DFT results

HfPt6Al (P4/mmm) by DFT (r2SCAN) -> avg. Bader charge (Hf) 2.00 e, avg. Bader charge (Pt) -0.68 e, avg. Bader charge (Al) 2.10 e
ScRuIrIn (Pmmm) by DFT (r2SCAN) -> avg. Bader charge (Sc) 1.60 e, avg. Bader charge (Ru) -0.83 e, avg. Bader charge (Ir) -1.32 e, avg. Bader charge (In) 0.55 e
Rb$_2$Pt$_3$PuS$_6$ (Fmmm) by r²SCAN+rVV10 -> avg. Bader charge (Rb) 0.85 e, avg. Bader charge (Pt) 0.17 e, avg. Bader charge (Pu) 1.87 e, avg. Bader charge (S) -0.68 e
SrBi$_2$ZrO$_6$ (R3) by DFT (r2SCAN) -> avg. Bader charge (Sr) 1.61 e, avg. Bader charge (Bi) 1.89 e, avg. Bader charge (Zr) 2.61 e, avg. Bader charge (O) -1.33 e